{"compound": "α-cristobalite SiO2(101) with 4.9 single Si-OH groups per nm²", "system": "reaction O-WF5* + H2O → O-WF4(OH)* + HF (co-reactant's ligand exchange; following O-H* + WF6 → O-WF5* + HF; the grafted W is bonded to one O of the surface), 1.63 nm² supercell", "method": "r2SCAN+rVV10", "length of the new W-O bond in the product [Å]": 1.85, "length of the new H-O bond in the product [Å]": 0.97}